Calculated properties

At the r2SCAN+rVV10 level, monoclinic AsGeSe (C2/m, no. 12) shows a magnetization M of 0.00 μB/atom.
According to r²SCAN, the tetragonal Al2Au7Li (118) surface (I4/mmm, no. 139) has a vacuum work function of 4.67 eV.
According to r²SCAN, orthorhombic AuLiS (Fddd, no. 70) has a theoretical density of 6.85 g/cm³, a formation energy with respect to competing phases of -6 meV/atom and a crystal binding energy relative to isolated atoms of 3.48 eV per atom.
At the r²SCAN level, the (111) surface of CuPS (Pnma) shows an E_surf of 0.58 J/m².